First-principles data

Calculations on tetragonal Ac$_5$SrSe$_8$ [I$\bar{4}$] with r²SCAN+rVV10 yield a bulk modulus of 63 GPa.
With DFT (r2SCAN), we obtain for the (211) tetragonal Ga$_2$Ta$_3$ surface [P4/mbm] (remark: on (211), with the saddle 1.41 eV below the gas) an energy barrier for dissociating gaseous N$_2$ on the surface (r²SCAN) of 0.00 eV.
With r²SCAN+rVV10, we obtain for monoclinic PbK$_2$Te$_2$ [C2/c] a calculated electronic band gap of 1.61 eV.
Calculations on the (210) surface of Mg2SnGeN4 [Pmn21] with r²SCAN+rVV10 yield a surface formation energy of 1.92 J m⁻².
Calculations on orthorhombic CdCa$_2$P$_2$ [Cmc2$_1$] with r²SCAN+rVV10 yield a ΔE$_f$ of -1.09 eV/atom.
Calculations on orthorhombic Sc$_2$AsS [Pnma] with DFT (r2SCAN) yield an E$_{surf}$ for the lowest-energy termination of the most easily formed face of 0.94 J m⁻² and a work function of the most stable termination of the lowest-energy surface of 3.86 eV.
Calculations on hexagonal Fe$_2$Mn$_3$Ge$_3$ [P6$_3$/mcm] with DFT (r2SCAN) yield an atomic volume of 13.7 Å^3/atom.
With DFT (r2SCAN), we obtain for MoNiSi [Pnma] a ΔE$_f$ of -0.48 eV/atom.
With r²SCAN+rVV10, we obtain for tetragonal In$_3$AgSb$_2$Te$_2$ [P$\bar{4}$m2] a D$_{calc}$ of 5.78 g/cc, an energy relative to the most stable decomposition products of 12 meV/atom and a cohesive energy E$_c$ of 2.95 eV/atom.
With r²SCAN+rVV10, we obtain for Ba4BiAsO [I4mm] a shear elastic modulus of 20 GPa and a Young modulus of 51 GPa.
With DFT (r2SCAN), we obtain for the (331) L21 MnFe$_2$Si surface an electron work function of 4.23 eV.
Calculations on monoclinic Cu$_{16}$LuLa$_7$O$_{32}$ [C2] with hybrid DFT (HSE06) yield a calculated electronic band gap of 2.09 eV.
Calculations on the (001) tetragonal ordered CdTe$_{0.25}$S$_{0.75}$ surface [I$\bar{4}$2m] with DFT (r2SCAN) yield a surface formation energy of 0.51 J m⁻².
Calculations on FeB-type lanthanum monosilicide with r²SCAN+rVV10 yield a D$_{calc}$ of 5.41 g/cc, an energy relative to the most stable decomposition products of 5 meV/atom, a cohesive energy E$_c$ of 5.34 eV/atom and a density of states at the Fermi level of 0.69 per eV per atom. When LaSi (Pnma) is measured, the density is 5.386 g/cm³ (orthorhombic, X-ray density).
Calculations on rhombohedral RhNi$_3$Ca$_2$ [R$\bar{3}$m] with r²SCAN+rVV10, for its lowest face yield a γ$_s$ of 1.48 J m⁻² and a work function of 2.78 eV.
Calculations on PrBO3 [Pnma] with an optimally tuned hybrid (PBE-based) (remark: 4f levels left out) yield a min. direct gap minus E$_g$ (optimally tuned hybrid DFT) of 0.00 eV, a short-range HFX fraction α$_{SR}$ (tuned) of 32.0 % and a spread Ω of the Wannier function used in the optimal tuning of 1.11 Å².